Simulation summary

Formula & Symmetry & System & Functional & Remark & Result \\
\hline
Nb4NiAs & P4/mcc & - & DFT (PBEsol) & - & density of states within about 0.4 eV of the Fermi level 0.878 states/eV per atom \\
CaPtZn₃ & #63 & (110) surface, 5.1 Å thick film & DFT (r2SCAN) & doubtful & density of states within about 0.2 eV of the Fermi level 0.408 states/eV per atom \\
Sr₅Ga₂Al₃Sn & #187 & neutral Al_Ga center, 33-atom host supercell & DFT (r2SCAN) & - & density of states within about 0.4 eV of the Fermi level 0.331 states/eV per atom \\
Zr₄HfWPd₂Si₈ & #8 & - & LAK & doubtful: it includes the strain energy of another functional's geometry & energy of formation -0.45 eV/atom \\
Ta₅WAs₆ & #38 & - & PET-OMAD-S (machine-learned potential) & - & energy of formation -0.44 eV/atom \\
RbCuFCl₂ & #140 & (100) surface, 10.9 Å thick film & hybrid DFT (HSE06) & - & theoretical band gap 0.00 eV \\
La₂PtPd & #166 & (112̄0) surface, 8.4 Å thick film & DFT (r2SCAN) & - & work function 3.21 eV \\
Ga4Se3S & C2/m & sheet, 1 layer & HSE06+BSE & - & binding energy of the lowest direct exciton 0.623 eV \\
Zr₂RuGe₂ & #127 & - & r²SCAN+D3(BJ) & - & volume 17.2 Å³/atom \\
Sc₂BiSbS₄ & #5 & - & DFT (LDA) & - & density of states within about 0.4 eV of the Fermi level 0.169 states/eV per atom \\
Pd₂P & #36 & (010) surface, 8.3 Å thick film & DFT (PBEsol) & - & surface energy 1.16 J/m2 \\
Fr₂AsOF₅ & #107 & - & DFT (PBEsol) & without LO-TO splitting & top optical phonon 840 cm-1 \\